formula & symmetry & case & method & mean nearest-neighbour (NN) spacing [angstrom] & mean Pt-site bond distance (CN = 2) [angstrom] \\
\hline
Fe2PtAlC & P4/mmm & on the lattice of Fe2NiAlC & PBEsol & 2.009 & 1.868 \\